Calculated properties

Ti3N2(11-23) surface (R-3c, rhombohedral) by the study of adsorption in HSE06 (starting from r²SCAN's structures) -> adsorption energy E_ads of O at the HSE06 level -2.686 eV
sigma-Ta2Ir(001) surface by the study of adsorption in HSE06 (starting from r²SCAN's structures) -> adsorption energy E_ads of O at the HSE06 level -2.739 eV
Sc3AlC4(112) surface (Immm, orthorhombic) by the study of adsorption in HSE06 (starting from r²SCAN's structures) -> adsorption energy E_ads of O at the HSE06 level -2.484 eV
BeHf6N4(130) surface (Cmcm, orthorhombic) by the study of adsorption in HSE06 (starting from r²SCAN's structures) -> adsorption energy E_ads of O at the HSE06 level -3.134 eV